Calculated properties

Crystal & Case & Theory & Remark & Gibbs free energy of reaction at 25 °C with each gas at 1 bar [eV] & Gibbs free energy of reaction at 400 °C with each gas at 1 bar [eV] & Gibbs free energy of reaction at 900 °C with each gas at 1 bar [eV] \\
\hline
amorphous-phase TiO$_{2}$ & reaction Ti-O + H2S → Ti-SH + H-O of one molecule with one Ti-O bond, scission of a representative 2.17 Å bond, with 6 O around the attacked titanium and 3 Ti around the leaving oxygen, whose other bonds lie 102° and 112° from it & r2SCAN+rVV10 & this method missed its lab check on reaction energies; a learned potential made the glass; other bonds change too; the search is unsure in glasses with a metal; the attacked bond doesn't fully break; includes a lasting rearrangement of the glass & 2.70 & 3.40 & 4.29 \\
amorphous-phase GeSe$_{2}$ & reaction Ge-Se + H2S → Ge-SH + H-Se of one molecule with one Ge-Se bond, at one 2.39 Å bond picked as typical, with the attacked Ge bonded to 4 Se, and the leaving Se to 1 Se and 1 Ge at an angle of 102° to the bond & r2SCAN+rVV10 & this method missed its lab check on reaction energies; a learned potential made the glass; includes a lasting rearrangement of the glass & 1.00 & 1.59 & 2.31 \\
amorphous-phase MgAl$_{2}$O$_{4}$ & reaction Mg-O + HF → Mg-F + H-O of one molecule with one Mg-O bond, for one 1.96 Å bond chosen for a low-energy transition state, attacked Mg bonded to 5 O, leaving O bonded to 2 Al and 1 Mg at 109° and 133° to that bond & r2SCAN+rVV10 & this method missed its lab check on reaction energies; a learned potential made the glass; other bonds change too; the search is unsure in glasses with a metal; the attacked bond doesn't fully break & -0.26 & 0.32 & 1.07 \\
hydrogenated amorphous SiC with 42 atomic percent hydrogen (simulated as Si$_{40}$C$_{44}$H$_{60}$) & reaction Si-Si + H2S → Si-SH + H-Si of one molecule with one Si-Si bond, at one 2.39 Å bond picked for a low product, with the attacked Si bonded to 2 C and 2 Si, and the leaving Si to 1 H, 2 C and 1 Si at angles of 98°, 116° and 116° to the bond & r2SCAN+rVV10 & this method missed its lab check on reaction energies; the glass is a bond-switching model & 0.56 & 1.19 & 1.99 \\
amorphous-phase La$_{2}$Hf$_{2}$O$_{7}$ & reaction La-O + HF → La-F + H-O of one molecule with one La-O bond, at a representative 2.55 Å La–O bond, with the attacked La coordinated by 8 O, and the leaving O by 1 Hf and 3 La at 90°, 102° and 103° to that bond & r2SCAN+rVV10 & this method missed its lab check on reaction energies; a learned potential made the glass; other bonds change too; the search is unsure in glasses with a metal; the molecule falls apart with no barrier; the attacked bond doesn't fully break & 0.04 & 0.62 & 1.38 \\
amorphous SiOCN with 11% H (modelled as Si40O40N18C10H14) & reaction Si-C + HBr → Si-Br + H-C of one molecule with one Si-C bond, at one 2.03 Å bond picked for a low transition state, with the attacked Si bonded to 1 O, 1 N and 2 C, and the leaving C to 4 Si at angles of 99°, 115° and 116° to the bond & r2SCAN+rVV10 & this method missed its lab check on reaction energies; the glass is a bond-switching model & 0.64 & 1.25 & 2.04 \\
amorphous-phase Zr$_{2}$Al$_{2}$O$_{7}$ & reaction Zr-O + HBr → Zr-Br + H-O of one molecule with one Zr-O bond, for one 2.15 Å bond chosen for a low-energy transition state, attacked Zr bonded to 7 O, leaving O bonded to 2 Al and 1 Zr at 103° and 129° to that bond & r2SCAN+rVV10 & this method missed its lab check on reaction energies; a learned potential made the glass; other bonds change too; the search is unsure in glasses with a metal; the molecule splits at another bond first; the attacked bond doesn't fully break & 1.14 & 1.78 & 2.61 \\
P2O5-SiO2 glass with an atomic ratio Si:P of 8:1 (model composition Si$_{32}$P$_{4}$O$_{74}$) & reaction Si-O + H2S → Si-SH + H-O of one molecule with one Si-O bond, single reaction site picked for a low TS: breaking bond 1.63 Å, first shell of attacked Si 4 O, first shell of leaving O 2 Si, angle at leaving atom 127° & r2SCAN+rVV10 & this method missed its lab check on reaction energies; the glass is a bond-switching model & 1.11 & 1.72 & 2.48 \\
amorphous-phase InGaZnO$_{4}$ & reaction Zn-O + NH3 → Zn-NH2 + H-O of one molecule with one Zn-O bond, one typical scissile bond of 2.01 Å, first coordination shell of the attacked Zn: 4 O, of the leaving O: 2 Zn, 2 In at 107°, 118° and 127° from the bond & r2SCAN+rVV10 & this method missed its lab check on reaction energies; a learned potential made the glass; other bonds change too; the search is unsure in glasses with a metal; the molecule falls apart with next to no barrier & 1.94 & 2.60 & 3.43 \\
porous organosilicate glass (SiCOH) with a CH3:Si ratio of 2:3 (Si$_{27}$C$_{18}$O$_{45}$H$_{54}$ model) & reaction Si-O + H2S → Si-SH + H-O of one molecule with one Si-O bond, for one representative 1.63 Å Si–O bond, attacked Si coordinated by 3 O and 1 C, leaving O by 2 Si, Si–O–Si angle 143° & r2SCAN+rVV10 & this method missed its lab check on reaction energies; the glass is a bond-switching model & 1.33 & 1.92 & 2.65 \\
amorphous SiO$_{2}$ with one OH group per six Si atoms (Si$_{36}$O$_{75}$H$_{6}$ model) & reaction Si-O + CH3OH → Si-OCH3 + H-O of one molecule with one Si-O bond, single reaction site picked for a low TS: breaking bond 1.63 Å, first shell of attacked Si 4 O, first shell of leaving O 2 Si, angle at leaving atom 138° & r2SCAN+rVV10 & this method missed its lab check on reaction energies; the glass is a bond-switching model & 0.17 & 0.82 & 1.63 \\